Computed values

When C6H8N2O4S (space group #11) is calculated with r²SCAN+rVV10, the E above hull is 169 meV/atom, the cohesive energy Ec is 4.73 eV atom⁻¹ and the crystal density is 1.64 g/cc.
When Li4Ge3SiO10 (space group #1) is calculated with r²SCAN shifted to the HSE06 gap, the static index of refraction (electronic only) is 1.60, the electronic dielectric constant is 2.56, the refractive index at 589 nm is 1.62, the optical anisotropy Δn in the long-wavelength limit is 0.008, the Δn(589 nm) is 0.008 and the Vd is 56.